Calculated properties

- TaS2, sheet: LDA density of states within about 0.2 eV of the Fermi energy 0.706 states/eV per atom